DFT results

Crystal & Symmetry & System & Theory & Remark & Result \\
\hline
the gas-phase dissociation PS → P + S & - & - & r2SCAN-D4//ωB97X-D3(BJ) & not checked against measurements & dissociation energy at 0 K 4.55 eV \\
MoSi$_2$ (molybdenum disilicide) & I4/mmm, tetragonal & C11b-type, under equal biaxial tensile strains in (100), zero stress normal to the plane & r²SCAN & past the first instability in r2SCAN & ΔV/V$_0$ at 10% biaxial strain 15.6 %; ΔV/V$_0$ at 12% biaxial strain 18.2 %; ΔV/V$_0$ at 13% biaxial strain 19.2 %; ΔV/V$_0$ at 13.5% biaxial strain 19.8 %; ΔV/V$_0$ at 14% biaxial strain 19.9 % \\
free pair of neutral zinc and yttrium atoms & - & energy: CM frame, scattering: classical, potential: repulsive part, state: lowest found & scalar-relativistic r2SCAN & not checked against measurements & σ$_{MT}$(E = 100 eV) 4.09 Å²; σ$_{MT}$(E = 300 eV) 2.50 Å²; σ$_{MT}$(E = 1000 eV) 1.39 Å²; σ$_{MT}$(E = 3000 eV) 0.739 Å² \\
amorphous InGaZnO4 & - & In atom (with a share of the trapped electrons; neighbours O at 2.15, 2.29, 2.32 and 2.40 Å; nearest metal Zn at 2.73 Å; 2.06 Å from the defect) at an O vacancy (charge 0; the missing O was bonded to 2 In, 1 Ga and 1 Zn; nearest metals In at 2.1 Å, Zn at 2.2 Å, In at 2.3 Å, Ga at 2.4 Å and Zn at 3.3 Å) & r²SCAN & such values missed their lab check, which had only other elements; a learned potential made the glass & ¹¹⁵In quadrupolar coupling constant C_Q -277 MHz; η (EFG) 0.29 \\
amorphous phase of In-Ga-Zn-O with 1:1:2 cation stoichiometry & - & O atom (bonded to 1 Ga and 3 Zn; 2.73 Å from the defect) at an O vacancy holding one H (charge -1; as H on metal; the missing O was bonded to 1 In and 2 Zn; nearest metals Zn at 1.6 Å, Zn at 1.9 Å, In at 2.0 Å, Zn at 3.0 Å and Zn at 3.1 Å) & HSE06 on r2SCAN geometries & such values missed their lab check; a learned potential made the glass; it may ionize in a larger cell; metals trap two of the electrons, and in HSE06 such forms are almost never as stable as charge +1 & ¹⁷O quadrupolar coupling constant C_Q 2.99 MHz \\
gaseous In(MeCp)Me2⁻ & - & doublet, rearranged, anion of: dimethyl(methylcyclopentadienyl)indium & ωB97X-D3(BJ) & - & In Hirshfeld charge 0.22 e; Hirshfeld spin density on In 0.69 \\
tetragonal PbTiO3 & P4mm & Mo on Pb's site, in the growth that favours it most, with chemical potentials relative to the elements of -1.07 eV for Mo and 0 eV for Pb & r2SCAN with HSE06 band edges & not checked against measurements & defect formation energy at the valence band maximum (q = +4) -3.77 eV; defect formation energy at the valence band maximum (q = +3) -2.80 eV; defect formation energy at the valence band maximum (q = +2) -1.43 eV; defect formation enthalpy with the Fermi energy at midgap 1.63 eV \\
bare monoclinic HfO$_2$(-111) substrate & - & ordered monolayer of the phosphonic acid C6H7O3P (R-PO(OH)2 → RPO3H* + H*, R = phenyl, H* on a surface anion), Γ = 2.29 molecules nm⁻², 1/cell & rev-vdW-DF2 & this kind of calculation missed its lab check; such changes were mostly too negative; protons moved, so the layer isn't quite the equation's product & work function change upon coating (vacuum level shift, no band bending) -1.42 eV \\
a Si dangling bond (backed by three Si) near the interface of SiO2 on Si0.75Ge0.25(001) strained to Si & - & 0.8 Å into the Si0.75Ge0.25 from interface 2, total charge 0, reaction: Si-H → bare Si + H in a nearby bond & RPBE & one path at one site in one model; the products have a lower arrangement; the same calculation in HSE06 missed its lab check & reverse energy barrier 0.46 eV; reaction energy 1.73 eV \\
gas-phase reaction BBr3 → BBr2 + Br & - & - & r2SCAN+rVV10//PBE0-D3(BJ) & not checked against measurements & heat of reaction, ΔH, at 298 K 400.3 kJ/mol \\
adsorbate-free Rh(111) & - & surface Rh atom (bonded to 9 Rh, and to O of the adsorbate; 0.1 Å above the adsorbate-free surface's top heavy atom) beside intact adsorbed SOCl2, adsorbate coverage of 1.01 per nm² & RPBE ΔSCF on r2SCAN+rVV10 geometries & at best metastable, as a reacted form is lower & E$_B$(Rh 3d5/2) (E$_F$ = 0, calibrated to one experimental line) 306.91 eV; Rh 3d5/2 BE shift from the substrate signal -0.31 eV \\
Mo & Im-3m & Cr migration by the vacancy mechanism, path: the lowest for long-range travel, on Mo's site, paired with a vacancy of Mo & GGA-PBEsol & a rival form or path lies close; this method missed its lab check & lowest eigenvalue of the saddle-point elastic dipole tensor relative to the orientation-averaged ground state (positive for lattice expansion) -4.6 eV; middle principal value of the elastic dipole difference between the transition state and the orientational average of the ground state, positive for expansion 2.2 eV; ΔP$_{max}$, largest principal elastic dipole of the transition state after subtracting the orientation-averaged ground-state dipole (positive for dilatation of the crystal) 2.6 eV \\
gas-phase reaction IrO2 → Ir + O2 & - & - & transition-state theory on ωB97M-V//PBE0-D3(BJ) with Lindemann falloff & this method missed its lab check on main-group rates; spin-contaminated & lg(k/s⁻¹) at 300 °C in 100 Pa of N$_2$ -30.4 \\
parallel bilayer of PtS2 on HfS2 midway between AbC AbC and AbC BcA stacking & - & site order bottom to top, uppercase = anion, coherently strained layers & HSE06-D3(BJ) on r2SCAN+rVV10 geometries & not checked against measurements; sensitive to the layer spacing, which this method didn't relax & total energy referenced to the AbC AbC stacking order 45.54 meV per unit cell \\
B segregant at the Σ11 (113)[1$\bar{1}$0] STGB in fcc Cu & - & 0.85 nm² per solute atom & r²SCAN & only its sign was checked against measurements & Rice-Wang change in cleavage work per impurity atom (negative when embrittling), impurity at its minimum-energy site on either cleaved surface 0.31 eV; solute-induced change in work of separation, with the solute at its most stable site on either fracture surface 0.06 J/m^2 \\
dissociation of adsorbed Al(CH$_3$)ClI into Al(CH$_3$)I* and Cl* on Al-terminated Al$_3$Ti(110) & - & - & optB88-vdW//rev-vdW-DF2 & the same calculation in rev-vdW-DF2 missed its lab check & reaction barrier measured from the adsorbed reactant 0.22 eV; apparent activation energy relative to the gas-phase reactant -1.66 eV \\